HgC4N2H4Br2 [C2/m], neutral nitrogen vacancy (V_N), 26 atoms/cell by DFT (LDA) -> total magnetization of the cell 0.996 Bohr magnetons, highest spin magnetic moment among all atomic sites 0.204 Bohr magnetons
In4NP2As [P1], iron on the indium site (Fe_In) (site 3 of 4), 1/16 substitution by AM05 (remark: doubtful: the moment doesn't fit the electron count, so bands are partly filled on this k-mesh) -> total magnetization of the cell 4.769 Bohr magnetons, highest spin magnetic moment among all atomic sites 3.575 Bohr magnetons
Mn2O3 [Ia-3], neutral H interstitial, 40-atom cell by DFT (LDA) -> total magnetization of the cell 63 Bohr magnetons, highest spin magnetic moment among all atomic sites 3.968 Bohr magnetons
BeO [P42/mnm], Pt substituting for Be, 1 in 32 by SCAN+rVV10 -> total magnetization of the cell 1.999 Bohr magnetons, highest spin magnetic moment among all atomic sites 1.274 Bohr magnetons
InGaAlP3 [Pm], lead on the gallium site (Pb_Ga) (site 1 of 2), 1/4 substitution by DFT (r2SCAN) (remark: doubtful) -> total magnetization of the cell 0.259 Bohr magnetons, highest spin magnetic moment among all atomic sites 0.037 Bohr magnetons
CdZn4O5 [I-4], N substituting for O (next to 1 Cd and 3 Zn), 1 in 15 by DFT (PBEsol) -> total magnetization of the cell 0.977 Bohr magnetons, highest spin magnetic moment among all atomic sites 0.328 Bohr magnetons
Ce5Si3 [I4/mcm], gallium on the silicon site (Ga_Si) (10-fold site), 1/12 substitution by DFT (r2SCAN) -> total magnetization of the cell 23 Bohr magnetons, highest spin magnetic moment among all atomic sites 1.039 Bohr magnetons
Ca2LaNbO6 [Pc], hafnium on the niobium site (Hf_Nb), 1/4 substitution by EV93 -> total magnetization of the cell 1 Bohr magnetons, highest spin magnetic moment among all atomic sites 0.118 Bohr magnetons
ScAl2B3N6 [Cm], neutral boron vacancy (V_B) (site 2 of 3), 36 atoms/cell by DFT (PBEsol) -> total magnetization of the cell 1 Bohr magnetons, highest spin magnetic moment among all atomic sites 0.342 Bohr magnetons
alpha-PbO2-type germanium dioxide, copper on the germanium site (Cu_Ge), 1/8 substitution by r2SCAN+D3(BJ)-ATM -> total magnetization of the cell 1.014 Bohr magnetons, highest spin magnetic moment among all atomic sites 0.661 Bohr magnetons
TiSi2C3 [Cm], gallium on the silicon site (Ga_Si) (site 1 of 4), 1/16 substitution by DFT (r2SCAN) -> total magnetization of the cell 1 Bohr magnetons, highest spin magnetic moment among all atomic sites 0.320 Bohr magnetons
Na2LaYSe4 [P2/m], neutral La interstitial, 32-atom cell by DFT (r2SCAN) (remark: doubtful: the moment doesn't fit the electron count, so bands are partly filled on this k-mesh) -> total magnetization of the cell 0.644 Bohr magnetons, highest spin magnetic moment among all atomic sites 0.073 Bohr magnetons
NaHgBiF6 [P3], neutral fluorine self-interstitial (F_i), 27 atoms/cell by mBJ -> total magnetization of the cell 1 Bohr magnetons, highest spin magnetic moment among all atomic sites 0.797 Bohr magnetons
stannite-type CZTSe, ruthenium on the copper site (Ru_Cu), 1/8 substitution by r2SCAN+D3(BJ)-ATM (remark: doubtful: the moment doesn't fit the electron count, so bands are partly filled on this k-mesh) -> total magnetization of the cell 2.844 Bohr magnetons, highest spin magnetic moment among all atomic sites 1.862 Bohr magnetons
Ga6PAs5 [P31m], neutral gallium vacancy (V_Ga) (site 3 of 3), 36 atoms/cell by TASK (remark: doubtful) -> total magnetization of the cell 0.242 Bohr magnetons, highest spin magnetic moment among all atomic sites 0.049 Bohr magnetons
LaPS [Pnma], silicon on the phosphorus site (Si_P), 1/8 substitution by optB88-vdW (remark: doubtful) -> total magnetization of the cell 0.485 Bohr magnetons, highest spin magnetic moment among all atomic sites 0.065 Bohr magnetons
MgVI4, neutral iodine vacancy (Vac_I) (next to 1 Mg and 2 V) in a sheet, 36 atoms/cell by r2SCAN+D3(BJ) -> total magnetization of the cell 19 Bohr magnetons, highest spin magnetic moment among all atomic sites 2.996 Bohr magnetons
chalcopyrite zinc germanium arsenide, manganese on the germanium site (Mn_Ge), 1/8 substitution by optB88-vdW -> total magnetization of the cell 3 Bohr magnetons, highest spin magnetic moment among all atomic sites 3.566 Bohr magnetons
CaOCl, neutral chlorine vacancy (V_Cl) in a sheet, 24 atoms/cell by DFT (r2SCAN) -> total magnetization of the cell 1 Bohr magnetons, highest spin magnetic moment among all atomic sites 0.497 Bohr magnetons
4H-germanium carbide [P63mc], neutral germanium vacancy (V_Ge) (site 1 of 2), 32 atoms/cell by DFT (LDA) (remark: doubtful) -> total magnetization of the cell 0.438 Bohr magnetons, highest spin magnetic moment among all atomic sites 0.124 Bohr magnetons
CuFeCl3Br [P1], neutral iron-on-copper antisite (Fe_Cu), 24 atoms/cell by DFT (PBEsol) (remark: doubtful: the moment doesn't fit the electron count, so bands are partly filled on this k-mesh) -> total magnetization of the cell 3.882 Bohr magnetons, highest spin magnetic moment among all atomic sites 3.486 Bohr magnetons
CdSnWO6 [P42nm], neutral cadmium vacancy (V_Cd), 36 atoms/cell by PBEsol+SOC -> total magnetization of the cell 0.065 Bohr magnetons, highest spin magnetic moment among all atomic sites 0.013 Bohr magnetons
shcherbinaite (vanadium pentoxide), gallium on the vanadium site (Ga_V), 1/8 substitution by LDA+U -> total magnetization of the cell 2 Bohr magnetons, highest spin magnetic moment among all atomic sites 1.440 Bohr magnetons
InGa2Al4N7 [R3m], neutral aluminum vacancy (V_Al) (site 3 of 4), 42 atoms/cell by DFT (PBEsol) (remark: doubtful: the moment doesn't fit the electron count, so bands are partly filled on this k-mesh) -> total magnetization of the cell 2.75 Bohr magnetons, highest spin magnetic moment among all atomic sites 0.484 Bohr magnetons
Mo4SSe2Te5 [P3m1], neutral fluorine interstitial defect (F_i), 36 atoms/cell by rVV10 (remark: doubtful) -> total magnetization of the cell 0.342 Bohr magnetons, highest spin magnetic moment among all atomic sites 0.073 Bohr magnetons
W3Se2Te4 [P3m1], As substituting for Se (site 2 of 2), 1 in 8 by rVV10 (remark: doubtful) -> total magnetization of the cell 0.329 Bohr magnetons, highest spin magnetic moment among all atomic sites 0.048 Bohr magnetons
KCu2BiCl6 [R-3], neutral bismuth vacancy (V_Bi), 40 atoms/cell by DFT (PBEsol) -> total magnetization of the cell 3 Bohr magnetons, highest spin magnetic moment among all atomic sites 0.309 Bohr magnetons
Cu2ZnGeTe4 [I-42m], Nb substituting for Ge, 1 in 5 by HISS -> total magnetization of the cell 1 Bohr magnetons, highest spin magnetic moment among all atomic sites 0.857 Bohr magnetons
ScIn6AlN8 [C2/m], cadmium on the indium site (Cd_In) (site 2 of 3), 1/12 substitution by r2SCAN+rVV10 (remark: doubtful) -> total magnetization of the cell 0.487 Bohr magnetons, highest spin magnetic moment among all atomic sites 0.081 Bohr magnetons
WIr2Co [Amm2], manganese on the iridium site (Mn_Ir) (site 3 of 3), 1/16 substitution by DFT (PBEsol) (remark: doubtful) -> total magnetization of the cell 2.515 Bohr magnetons
LiNiPO4 [Cmcm], Sb substituting for P, 1 in 6 by DFT (r2SCAN) -> total magnetization of the cell 12 Bohr magnetons, highest spin magnetic moment among all atomic sites 1.717 Bohr magnetons
RbNaMg2Bi2 [P4mm], neutral sodium vacancy (V_Na), 24 atoms/cell by mBEEF (remark: doubtful) -> total magnetization of the cell 0.330 Bohr magnetons, highest spin magnetic moment among all atomic sites 0.028 Bohr magnetons